{"formula": "SiTe", "sg": "F-43m", "xc": "LDA", "N(E) within ~0.2 eV of E_F [states/eV per atom]": 0.493, "mean carrier speed at the Fermi energy [10⁵ m/s]": 5.758, "energy relative to the Cmc21 phase [meV/atom]": 583.0}